Calculations on monoclinic Lu<sub>2</sub>Mg<sub>3</sub>O<sub>6</sub> (No. 12) with r²SCAN yield a shear modulus of 79 GPa and a Young's modulus of 196 GPa.

Calculations on AuCu3-type YIn<sub>3</sub> with r²SCAN yield a shear modulus of 28 GPa and a Young's modulus of 72 GPa.

Calculations on monoclinic Pd<sub>5</sub>Ge<sub>2</sub> (No. 15) with r²SCAN yield a shear modulus of 24 GPa and a Young's modulus of 69 GPa.

With r²SCAN, we obtain for Ba2Sr2Ca2H7Cl4F (Pmm2) a shear modulus of 25 GPa and a Young's modulus of 64 GPa.

Calculations on trigonal Y<sub>4</sub>Cu<sub>33</sub> (No. 164) with r²SCAN yield a shear modulus of 46 GPa and a Young's modulus of 125 GPa.

With r2SCAN+rVV10, we obtain for Sn3O4F4 (P2/c) a shear modulus of 16 GPa and a Young's modulus of 43 GPa.

With r2SCAN+rVV10, we obtain for monoclinic Mg<sub>3</sub>Te<sub>2</sub>Se (No. 9) a shear modulus of 14 GPa and a Young's modulus of 39 GPa.

Calculations on orthorhombic WRe<sub>2</sub>Rh<sub>3</sub> (No. 51) with r²SCAN yield a shear modulus of 192 GPa and a Young's modulus of 486 GPa.

With r²SCAN, we obtain for Mn2Fe2GeAs (Pmma) a shear modulus of 51 GPa and a Young's modulus of 132 GPa.

Calculations on Ti2RuIr2GeSi (I212121) with r²SCAN yield a shear modulus of 107 GPa and a Young's modulus of 277 GPa.

With r²SCAN, we obtain for tetragonal AcCo<sub>2</sub>Si<sub>2</sub> (No. 129) a shear modulus of 39 GPa and a Young's modulus of 101 GPa.

Calculations on rhombohedral CaPb<sub>3</sub>Ru<sub>4</sub>O<sub>14</sub> (No. 166) with r²SCAN yield a shear modulus of 88 GPa and a Young's modulus of 222 GPa.

Calculations on tetragonal ZnBeSe<sub>2</sub> (No. 122) with r²SCAN yield a shear modulus of 41 GPa and a Young's modulus of 104 GPa.

With r²SCAN, we obtain for monoclinic AcNiC<sub>2</sub> (No. 9) a shear modulus of 60 GPa and a Young's modulus of 156 GPa.

Calculations on orthorhombic Y<sub>5</sub>ZrAl<sub>3</sub>Si<sub>6</sub> (No. 65) with r²SCAN yield a shear modulus of 68 GPa and a Young's modulus of 167 GPa.

Calculations on trigonal Ti<sub>2</sub>CSe<sub>2</sub> (No. 164) with r²SCAN yield a shear modulus of 21 GPa and a Young's modulus of 55 GPa.